Computed values

Calculations on a Si dangling bond (O_3≡Si•) near the nitrided SiO2/Si(110) interface (6.1 Å into the a-SiO2 layer from interface 1, EF at EV(Si), reference: H2 molecules) with HSE06 (remark: one site in one model; not checked against measurements) yield a formation energy from the H-passivated site (charge +1) of 1.58 eV and a formation energy from the H-passivated site (charge 0) of 1.94 eV.